First-principles data

formula	symmetry	method	computed band-gap energy [eV]
CsTaOBrCl3	No. 1	DFT (LDA)	2.35
CsIrS2	No. 164	LDA (VWN)	1.02